YZnSn$_{2}$ (P4/nmm)
functional: the RPA on a reaction (on r2SCAN's orbitals, with some energies from r2SCAN)
remark: from its rivals
energy released by reactive uptake of N$_{2}$ in the random-phase approximation: 2.99 eV per molecule

MgTaOs$_{2}$ (Fm$\bar{3}$m)
functional: the RPA on a reaction (on r2SCAN's orbitals, with some energies from r2SCAN)
remark: from its rivals
energy released by reactive uptake of N$_{2}$ in the random-phase approximation: 4.31 eV per molecule

Ta$_{5}$Ge$_{3}$ (I4/mcm)
functional: the RPA on a reaction (on r2SCAN's orbitals, with some energies from r2SCAN)
remark: from its rivals
energy released by reactive uptake of N$_{2}$ in the random-phase approximation: 3.62 eV per molecule